DFT results

| Crystal | Symmetry | Case | Functional | Largest spin moment on one atom [μB] |
|---|---|---|---|---|
| Ti3VO8 | Immm | on the lattice of HfTi3O8 | DFT-r2SCAN | 0.900 |